DFT results

cubic PbTiO3 (Pm-3m); revTPSS (remark: doubtful); m_e* 0.67 m_e